Simulation summary

* Np₂MgIr₃ intermetallic in P6₃/mmc: DFT (r2SCAN) computed band-gap energy 0.00 eV